Computed values

Within r2SCAN meta-GGA, the Ti-Fe-Al compound Ti₅Fe₄Al in P4/mmm, No. 123 is found to have an imaginary part of the interband dielectric function at 3 eV of 20 and an imaginary part of the interband dielectric function at 5 eV of 8.1.
Within r2SCAN meta-GGA, the copper aluminum sulfide Cu₄AlS₄ in I-42m, No. 121 is found to have an imaginary part of the interband dielectric function at 0.5 eV of 8.7, an imaginary part of the interband dielectric function at 0.75 eV of 2.3, an imaginary part of the interband dielectric function at 1 eV of 1.1, an imaginary part of the interband dielectric function at 1.25 eV of 0.53, an imaginary part of the interband dielectric function at 1.5 eV of 0.31 and an imaginary part of the interband dielectric function at 2 eV of 0.21.